With r2SCAN, we obtain for the nearest metal to an H on metal at an O vacancy holding two H (charge 0) in a-InGaZnO (In:Ga:Zn = 3:2:1) (remark: such values missed their lab check, which had only other elements; a learned potential made the glass) a mean magnitude of the ¹¹⁵In quadrupolar coupling constant C_Q over 6 sites where that atom is In of 295 MHz, a minimum magnitude of the ¹¹⁵In quadrupolar coupling constant C_Q over 6 In sites of 103 MHz, a ¹¹⁵In quadrupole coupling e²qQ/h (C_Q), largest magnitude among 6 sites occupied by In of 443 MHz and a ¹¹⁵In C_Q magnitude std. dev. (1σ, 6 In sites) of 134 MHz.
Calculations on an otherwise bare amorphous HfO2 slab carrying 5.0 adsorbed HBr per nm² (1.20 nm² cell) with r2SCAN+rVV10 (remark: a rebuilt layer, which a real surface needn't reach; one patch of a glass that a learned potential made) yield a ΔV_vac relative to the unmodified surface, referenced to the bulk-like potential in the slab interior of 0.37 eV.
Calculations on H transfer from adsorbed CH3OH to the surface, leaving adsorbed CH2OH, on Rh(111) already bearing 1.9 MeCp ligands per square nanometer (1.57 nm² cell) with optB88-vdW//rev-vdW-DF2 (remark: the same calculation in rev-vdW-DF2 missed its lab check on clean surfaces' barriers; any barrier to entering the layer is left out) yield a transition-state energy referenced to the vapour-phase reactant of 0.13 eV.
With harmonic transition-state theory on r2SCAN+rVV10//rev-vdW-DF2, we obtain for the reaction Si3H8* + F* → SiH3SiH2SiH2* + HF* on Si/Ti-terminated C54-TiSi2(131) (axes a < b < c) (remark: the same calculation in rev-vdW-DF2 missed its lab check on barriers; a bond is so stretched that an adsorbate may be little more than its pieces; only an estimate, as no saddle converged; further bonds break past the saddle) a 300 °C reverse rate constant per site at unit coverages, log10(k/s⁻¹) of 2.6.
With r2SCAN+rVV10, we obtain for the etch step COF2(g) → COF (on 1 Al and 1 O) + F (on 1 Al), with the surface's O-Al parted (COF2 breaking its C-F bond) on unterminated a-Al2O3 slab (1.11 nm² cell) (remark: not checked against measurements; one patch of a glass that a learned potential made) a reaction energy from separated reactants to product of -1.87 eV.
Calculations on a Zn atom (bonded to 5 O; 3.74 Å from the defect) at interstitial H (charge -1; as H on metal; nearest metals Ga at 1.5 Å, Ga at 2.5 Å, Ga at 2.7 Å, In at 2.9 Å and In at 3.2 Å) in a-InGaZnO (In:Ga:Zn = 2:3:1) with r2SCAN (remark: such values missed their lab check; a learned potential made the glass; usually not the lowest form at this charge) yield a C_Q(⁶⁷Zn) of 23.1 MHz and a quadrupolar asymmetry parameter η_Q of 0.62.
Calculations on a Ga atom (with a share of the trapped electrons; neighbours O at 1.83, 1.92 and 1.98 Å; nearest metal Ga at 2.47 Å; 1.69 Å from the defect) at an O vacancy (charge 0; the missing O was bonded to 2 Ga; nearest metals Ga at 1.6 Å, Ga at 1.7 Å, Ga at 2.6 Å, In at 3.3 Å and In at 3.5 Å) in amorphous oxide of In and Ga in the atomic ratio 1:2 with LAK on r2SCAN geometries (remark: such values missed their lab check; a learned potential made the glass; the sign means little, as η is near 1) yield a quadrupole interaction constant C_Q of the ⁷¹Ga nucleus of 26.8 MHz and a quadrupolar asymmetry parameter η_Q of 0.92.
With optB88-vdW//rev-vdW-DF2, we obtain for the Al(CH3)2Cl/RhAl(110) adsorption system (Al/Rh-terminated, 3.0 PF3/nm² preadsorbed) (1.01 nm² cell) (remark: the same calculation in rev-vdW-DF2 missed its lab check on clean surfaces) a binding energy to the surface (negative if bound) of -1.40 eV and a change in adsorbate binding energy from the clean surface (positive = weakened, negative = strengthened) of 0.17 eV.
With RPBE//rev-vdW-DF2, we obtain for the elementary step cyclo[CH2CH2CH2CHCH]* → cyclo[CH2CH2CHCHCH]* + H* on the Si/Ti-terminated Ti5Si3(0001) surface (remark: not checked against measurements; the program warned about an electronic state) a reaction energy for separately adsorbed reactants and products of -0.54 eV.
Calculations on magnesium and zirconium co-doped AlN, rocksalt phase, at 25% and 25% of the cation sites, respectively (stress-free, one quasi-random Al24Mg12Zr12N48 cell) with HSE06 on r2SCAN+rVV10 geometries (remark: not checked against measurements) yield a VBM position with the wurtzite VBM as zero, anion-aligned of -0.17 eV and a shift of the conduction band minimum from its wurtzite-phase value, referenced to the anions of -0.64 eV.
With r2SCAN+rVV10, we obtain for the etch step COF2(g) → COF (on 2 Si) + F (on 1 Si) (COF2 breaking its C-F bond) on clean silicon (100) surface with buckled Si-Si dimers and p(2×2) periodicity (1.18 nm² cell) (remark: the path starts from an adduct; the saddle covers only a later part of the step) a ΔE_ZPE for the barrier measured from the adsorbed state of -0.03 eV.
With PBEsol, we obtain for planar-constrained hexagonal h-AlN with 8.33% of the cations replaced by Ca and 8.33% by Zr (clamped to the wurtzite phase's (0001) plane at -2% biaxial strain, one quasi-random Al40Ca4Zr4N48 cell) (remark: not checked against measurements) a cell length a of 3.149 angstrom and a cell length c of 4.677 angstrom.
With r2SCAN ΔSCF, we obtain for a pair made of substitutional Ca on the Y site and an O vacancy in cubic O3Y2 (charge -1, on the Y site with 6 O at 2.28 Å, atom: O with 3 Y at 2.21 to 2.30 Å and 1 Ca at 2.37 Å, 2.4 Å from the defect) (remark: such values missed their lab check) an O 1s core-level shift relative to the perfect crystal of -0.61 eV, an initial-state component of the oxygen 1s XPS chemical shift, referenced to the defect-free host of -0.56 eV and a final-state contribution to the O 1s core-level shift relative to the perfect crystal of -0.05 eV.
Calculations on Ir(Me-amd)(CO)2 adsorbed on Ir(111) precovered with 5.0 C2H5 per nm² (1.61 nm² cell, Me-amd: N,N'-dimethylacetamidinate) with rev-vdW-DF2 yield a Bader charge on the adsorbate (net) of -0.20 e, a work-function difference between the surface with and without the adsorbate of -0.68 eV and an upper end of the adsorbate's harmonic vibrational spectrum of 3056 cm⁻¹.
With r2SCAN, we obtain for H_i close to the Ge(001)–Al2O3 boundary (0.3 Å into the Ge from interface 2, the lower (001) face of Ge against Al2O3, bonded to 1 O at charge +1, bonded to 1 O at charge -1) (remark: one site in one model; one charge is only metastable; its rebonding leaves an atom further out short of a bond; the same calculation in HSE06 missed its lab check) an E_t − E_v (+1/0), Ge of 1.90 eV.
Calculations on Ta(CH3)3Cl2* dissociation to Ta(CH3)2Cl2* and CH3* on the Si-terminated TaSi2(10-12) surface at a precoverage of 17.7 Ta nm⁻² (1.53 nm² cell) with harmonic transition-state theory on rev-vdW-DF2 (remark: this method missed its lab check on clean surfaces' barriers; the layer has a lower arrangement that the search missed; the surface itself rearranges; the saddle is mainly another motion than the bond's breaking; may be too fast, as any rise to the separated fragments isn't counted) yield a log10 of the fraction of gas-phase collisions with the surface that lead to reaction at 300 °C of 0.0.